Simulation summary

formula; space group; method; formation energy per atom [eV/atom]
In2Al3As3Sb2; R3m; HSE06 hybrid DFT; -0.34